[ωB97M-V/SMD//B3LYP-D4] wet-etch step cleaving the Si-H bond of SiH2(GeH3)-H (SiGe cluster model) with HF2⁻ and NH4⁺ in water, 3 further explicit waters, etchant at 1 mol/L, its parts already together, associative path (remark: this method missed its lab check): gas-phase electronic contribution to the activation free energy at 25 °C = 15.6 kJ/mol, continuum solvation term of the activation Gibbs energy ΔG‡ at 25 °C = 12.5 kJ/mol, zero-point energy contribution to the Gibbs free energy of activation at 25 °C = 1.4 kJ/mol, thermal enthalpy contribution to the Gibbs free energy of activation at 25 °C = 0.7 kJ/mol, −TΔ‡S (25 °C) = 46.7 kJ/mol
[DFT-r2SCAN] amorphous GaZnO_x (Ga/Zn = 5/1), O atom (bonded to 3 Ga; 2.40 Å from the defect) at interstitial H (charge -1; as H on metal; nearest metals Ga at 1.6 Å, Ga at 2.1 Å, Ga at 2.5 Å, Ga at 3.0 Å and Ga at 3.7 Å) (remark: not checked against measurements; a learned potential made the glass; usually not the lowest form at this charge; includes a lasting rearrangement of the glass; without the cell's charged background, about 0.2 eV higher per unit of positive charge; with the core hole its sign may differ): initial-state O 1s core-level binding energy shift relative to the O average in the defect-free film = -0.54 eV, ΔEB(O 1s, initial state) with respect to the same site in the defect-free cell = -0.41 eV
[DFT-PBEsol] t-phase HfO2 (P42/nmc) with 6.25% La (cation-site basis) and 1.56% compensating O vacancies (O-site basis), clamped to the polar phase's (001) plane at 0% biaxial strain, in its own lowest orientation, one quasi-random Hf30La2O63 cell (remark: not checked against measurements; the tetragonal cell is distorted, and is tetragonal only on average): pseudocubic short-axis length = 5.044 angstrom, intermediate pseudocubic lattice constant = 5.127 angstrom, largest pseudocubic lattice parameter = 5.259 angstrom
[rev-vdW-DF2//r2SCAN+rVV10] Ge(111) capped by a monolayer of H, one on each topmost Ge, etch step (*Ge)3Ge(NH2) + HCl(g) → (*Ge)2GeCl(NH2) + *GeH (HCl breaking the Ge-Ge back bond), 1.25 nm² cell (remark: not checked against measurements): product energy with respect to the separated reactants = 0.34 eV
[PBE0-D3(BJ)//ωB97X-D3(BJ)] the gas-phase oxidative addition Mo(EtCp)2 + CH3OH → MoH(CH3O)(EtCp)2 (remark: the same calculation in ωB97M-V missed its lab check on transition metals' reaction enthalpies): ΔH of reaction at 298 K = -96.9 kJ/mol
[RPBE-D3//r2SCAN+rVV10] Ti(NMe2)4 adsorbed on hydroxylated β-Ga2O3(010), with 5.8 terminal OH and 5.8 bridging OH per nm², coverage 0.73 per nm², intact (remark: not checked against measurements; partly dissociated, with a bond stretched by over 18%; at best metastable, as a reacted form is lower in r2SCAN+rVV10): adsorption energy, defined as E(adsorbate/surface) − E(surface) − E(free adsorbate) = -1.09 eV
[r2SCAN+rVV10] TiSi2(001) (Strukturbericht C54, clean surface), Ti atom (bonded to 4 Br, and to 2 Si and 2 Ti of the surface) of intact adsorbed TiBr4, coverage 0.64 per nm² (remark: the thin slab distorts; the surface is metastable, as it has a lower form; partly dissociated, with a bond stretched by over 18%): d_min(Ti–Br) = 2.52 angstrom, longest Ti-Br bond distance = 2.87 angstrom, length of the Ti-Si bond to the substrate = 2.47 angstrom, length of the Ti–Ti bond to the surface = 3.10 angstrom, vertical position with respect to the top non-H surface atom prior to adsorption = 2.0 angstrom
[r2SCAN+rVV10//rev-vdW-DF2] solid Ta(C2H6NO)(NMe2)4 (C2H6NO has SMILES CN(C)[O-]), molecular crystal, space group Pca21, 8 formula units per primitive cell (remark: the same calculation in rev-vdW-DF2 missed its lab check on differences between like compounds): static sublimation energy without vibrational contributions = 108.4 kJ/mol, enthalpy of sublimation at 298 K, estimated as the static sublimation energy minus 2RT = 103.4 kJ/mol
[G0W0@ωB97X-D3(BJ)//ωB97X-D3(BJ)] gaseous PdCp(OH), name: (cyclopentadienyl)(hydroxo)palladium (remark: not checked against measurements; a ground state's spin is unsure): BE of occupied level 1 (levels counted from the highest, degeneracies grouped) = 7.8 eV, BE of occupied level 2 (levels counted from the highest, degeneracies grouped) = 9.0 eV, BE of occupied level 3 (levels counted from the highest, degeneracies grouped) = 9.0 eV, BE of occupied level 4 (levels counted from the highest, degeneracies grouped) = 9.8 eV, BE of occupied level 5 (levels counted from the highest, degeneracies grouped) = 9.8 eV, BE of occupied level 6 (levels counted from the highest, degeneracies grouped) = 10.0 eV
[DFT-HSE06] Sc-doped polar orthorhombic Hf0.25Zr0.75O2 (Pca2₁) with Sc on 12.5% of cation sites and charge-compensating vacancies on 3.12% of O sites, stress-free, one quasi-random Zr21Hf7Sc4O62 cell, single domain, axis 1 the long one and 3 along the polarization as counted from fluorite (remark: not checked against measurements; the polar phase is strongly distorted): elastic stiffness coefficient c44 (Voigt notation) = 70 GPa, elastic stiffness coefficient c55 (Voigt notation) = 50 GPa, elastic stiffness coefficient c66 (Voigt notation) = 87 GPa
[r2SCAN with HSE06 band edges] tetragonal lead titanium oxide [P4mm], lithium interstitial (remark: a lower state may be missing): q_max (stable charge states) = 1 e, q_min (lowest stable charge state) = 0.00 e
[rev-vdW-DF2] surface reaction CH3C_ads → CH2C_ads + H_ads on HfN(100), Hf/N termination: C-H bond length in the transition state (breaking bond) = 1.67 angstrom, abs(ν_imag) at the TS, rigid slab = 707 cm⁻¹, q_Bader(ads) at the TS = -0.74 e, ΔZPE‡ (forward) = -0.11 eV
[r2SCAN+rVV10] wurtzite AlN co-doped with Mg (8.33% of cation sites) and Si (8.33% of cation sites), (0001) film at -2% biaxial strain, one quasi-random Al40Mg4Si4N48 cell, uniform polarization reversal through the layered hexagonal structure: mean anion displacement relative to the cations = 1.248 angstrom, anion effective charge Z_eff averaged over its displacement = -2.94 e
[HSE06 on r2SCAN geometries] amorphous Ga-Zn oxide (Ga:Zn = 1:2), Zn atom (bonded to 4 O; 3.61 Å from the defect) at an O vacancy (charge 0; the missing O was bonded to 1 Ga and 3 Zn; nearest metals Ga at 1.4 Å, Zn at 2.0 Å, Zn at 2.4 Å, Zn at 2.5 Å and Ga at 3.4 Å) (remark: such values missed their lab check; a learned potential made the glass; includes a lasting rearrangement of the glass): ⁶⁷Zn quadrupolar coupling constant C_Q = 5.0 MHz
[r2SCAN on r2SCAN+rVV10 geometries] hydroxylated m-ZrO2(-111) at a bridging OH coverage of 4.5 nm⁻², O atom (bonded to H and O, and to Zr of the surface; donating an H bond to O) of intact adsorbed H2O2, coverage 0.75 per nm² (remark: at best metastable, as a reacted form is lower; a bond of the surface opens): ground-state Bader charge of O = -0.74 e
[r2SCAN+rVV10] antipolar orthorhombic (Pbca) Hf0.5Zr0.5O2 with S on 6.25% of the anion sites, stress-free, one quasi-random Hf16Zr16O60S4 cell: S effective coordination number = 3.6, average bond length of S = 2.514 angstrom
[DD-PBE0 on HSE06 geometries] rutile tin(IV) oxide [P42/mnm], chromium replacing tin, charge 0, spin 1, about D2h symmetry, nucleus: Cr with 6 O at 1.93 to 1.96 Å, part of the defect and with the most spin: N↑ − N↓ in the atom's Voronoi cell = 2.042 electrons
[PBEsol ΔSCF on r2SCAN+rVV10 geometries] hydroxylated m-HfO2(001) at a bridging OH coverage of 7.6 nm⁻², S atom (bonded to H and C, and to Hf of the surface; accepting an H bond from O) of intact adsorbed EtSH, coverage 0.95 per nm² (remark: its lab check passed, but had no case like this): S 2p3/2 BE (vs. E_vac of the adsorbate-free surface, one-point calibration to experiment) = 168.97 eV
[PBE0-D3(BJ)/SMD//B3LYP-D4] Si–Ge bond cleavage in Si(OH)3-GeH3 (SiGe cluster model) by HF2⁻ and NH4⁺ in aqueous solution, 3 further explicit waters, etchant at 1 mol/L, its parts already together, associative path (remark: this method missed its lab check): ΔGPC relative to isolated reactants (T = 25 °C) = -80.6 kJ/mol
[TASK on r2SCAN geometries] Cd-site-doped CdTe (F-43m) with 9.0×10²⁰ Al atoms per cm³ (6.25% of that sublattice), periodic array of neutral dopants, at the undoped r2SCAN+rVV10 lattice, no spin-orbit coupling (remark: the same calculation in HSE06 missed its lab check): theoretical Eg(doped) − Eg(undoped), taken between host-like band edges = -0.034 eV
[DD-PBE0 on HSE06 geometries] ZrSiO4 [I41/amd], Y on Zr's site next to Y on Zr's site, charge -1, spin 1/2, about Cs symmetry, nucleus: O with 1 Si at 1.68 Å and 2 Y at 2.34 to 2.47 Å, with the most spin: ¹⁷O A_iso = -43.6 MHz, ¹⁷O dipolar hyperfine coupling T (A∥ = a_iso + 2T) = -120 MHz, e²qQ/h for ¹⁷O = -13.9 MHz, N↑ − N↓ in the atom's Voronoi cell = 0.797 electrons
[transition-state theory on r2SCAN+rVV10] single sodium adatom supported on monolayer HfS2 in the 1T phase (remark: this method missed its lab check on barriers; may depend on the cell and k-mesh): hop frequency per pathway in the easiest direction at 25 °C = 1.3e+10 s⁻¹, hop frequency per pathway in the easiest direction at 100 °C = 3.9e+10 s⁻¹, hop frequency per pathway in the easiest direction at 250 °C = 1.3e+11 s⁻¹
[G0W0@ωB97X-D3(BJ)//ωB97X-D3(BJ)] gaseous B(CH2tBu)Cl2, name: dichloro(neopentyl)borane: BE of occupied level 13 (levels counted from the highest, degeneracies grouped) = 16.9 eV, BE of occupied level 14 (levels counted from the highest, degeneracies grouped) = 18.2 eV
[harmonic transition-state theory on rev-vdW-DF2] the reaction Pt(CH3)3(Cp)* → Pt(CH3)2(Cp)* + CH3* on Pt(111) (remark: this method missed its lab check on barriers): 200 °C forward rate constant, log10(k/s⁻¹) = -0.3, 300 °C forward rate constant, log10(k/s⁻¹) = 2.4, 400 °C forward rate constant, log10(k/s⁻¹) = 4.2, base-10 logarithm of the reactive sticking coefficient at 300 °C = -4.8
[DFT-r2SCAN] amorphous In-Ga oxide (In:Ga = 3:1), 12 O atoms (those within 4 Å of the defect) at an O vacancy holding one H (charge +1; as H on metal; the missing O was bonded to 3 In and 1 Ga; nearest metals In at 2.0 Å, In at 2.4 Å, Ga at 2.5 Å, In at 2.6 Å and In at 2.8 Å) (remark: not checked against measurements; a learned potential made the glass; includes a lasting rearrangement of the glass; without the cell's charged background, about 0.2 eV higher per unit of positive charge): mean O 1s binding energy shift in the initial-state approximation, relative to the same atoms without the defect = 0.03 eV
[DFT-HSE06] w-aluminium nitride, arsenic replacing nitrogen, net spin 2 μB at charge +2 and 1 μB at charge +1 (remark: the spin is unsure; such energies were too low in their lab check): classical (Franck-Condon) emission energy for radiative electron capture at charge +2 = 4.27 eV, E_opt (vertical), hole photoionization to the valence band from charge +2 = 1.32 eV
[HSE06 ΔSCF on r2SCAN geometries] amorphous InGaZnO_x (In/Ga/Zn molar ratio 1/2/1), O atom (of a hydroxyl; neighbours In at 2.20 Å (which has 5 O), In at 2.20 Å (6 O), Ga at 2.29 Å (5 O); H at 0.994 Å; 0.99 Å from the defect) at interstitial H (charge -1; as a hydroxyl; nearest metals In at 2.6 Å, In at 2.6 Å, Ga at 2.7 Å, Ga at 2.8 Å and Ga at 3.0 Å) (remark: a learned potential made the glass; metals trap two of the electrons, and in HSE06 such forms are almost never as stable as charge +1; includes a lasting rearrangement of the glass; without the cell's charged background, about 0.2 eV higher per unit of positive charge): ΔBE(O 1s) relative to the O mean in the defect-free film = 0.82 eV
[DFT-r2SCAN] amorphous InGaZnO_x (In/Ga/Zn molar ratio 1/4/1), O atom (bonded to 2 Ga and 2 Zn; 3.01 Å from the defect) at an O vacancy holding one H (charge +1; as H on metal; the missing O was bonded to 1 In, 1 Ga and 2 Zn; nearest metals Zn at 1.9 Å, Zn at 1.9 Å, In at 2.2 Å, Ga at 2.5 Å and Ga at 3.6 Å) (remark: not checked against measurements; a learned potential made the glass; without the cell's charged background, about 0.2 eV higher per unit of positive charge; with the core hole its sign may differ): initial-state O 1s core-level binding energy shift relative to the O average in the defect-free film = 0.04 eV, ΔEB(O 1s, initial state) with respect to the same site in the defect-free cell = 0.29 eV
[DFT-r2SCAN] amorphous Ga-Zn oxide (Ga:Zn = 1:5), Zn atom (bonded to 4 O; 3.71 Å from the defect) at interstitial H (charge +1; as a hydroxyl; nearest metals Ga at 2.4 Å, Zn at 2.4 Å, Zn at 2.5 Å, Ga at 2.6 Å and Zn at 2.7 Å) (remark: not checked against measurements; a learned potential made the glass; without the cell's charged background, about 0.2 eV higher per unit of positive charge; with the core hole its sign may differ): initial-state Zn 1s core-level binding energy shift relative to the Zn average in the defect-free film = -0.18 eV, ΔEB(Zn 1s, initial state) with respect to the same site in the defect-free cell = -0.03 eV
[rev-vdW-DF2] bare Ru(0001), band of the Si-F stretch of F bonded to Si (mixed with the Si-F stretch of F bonded to Ru and Si; the lower in wavenumber of 2 such; one mode per cell) at the reacting site before the step F* + SiF3* → SiF4 (earlier: SiF4 dissociates at its bond to F), 1.0 nm² cell: mean length of the bonds involved in the stretch = 1.646 angstrom
[rev-vdW-DF2] Si(100)-(2×1), with one H on each dimer atom, band of the antisymmetric C-H stretch of CH3 bonded to C (12 modes per cell) at the reacting site after the step Si-H* + Hf(NEt2)4 → Si-Hf(NEt2)3* + HNEt2, 1.2 nm² cell (remark: the product may have lower forms): mean length of the bonds involved in the stretch = 1.102 angstrom
[rev-vdW-DF2] α-cristobalite SiO2(101) with 4.9 single silanols per nm², band of the O-H stretch of weakly hydrogen-bonded OH bonded to Si (one mode per cell) at the reacting site after the step O-H* + Mo(NMe2)4 → O-Mo(NMe2)3* + HNMe2, 1.6 nm² cell (remark: not checked against measurements; the product may have lower forms): infrared band strength per cell for out-of-plane polarisation = 0.0 km/mol